DFT-r2SCAN run on CHf₅N₄ (I4/mmm, No. 139), V_{Hf} (q = 0) center (next to 1 C and 5 N), cell size N_atoms = 50 finished: density of states N(E) averaged over approximately EF ± 0.4 eV = 0.233 states/eV per atom
DFT-PBEsol run on AlAuScZn (F-43m, No. 216) finished: density of states N(E) averaged over approximately EF ± 0.2 eV = 0.295 states/eV per atom, average vF = 8.070 10⁵ m/s, Hill-averaged shear modulus GH = 35.28 GPa, Young's modulus (Voigt–Reuss–Hill average) = 95.86 GPa, elastic stiffness constant C11 = 134.8 GPa, elastic stiffness constant C12 = 102.2 GPa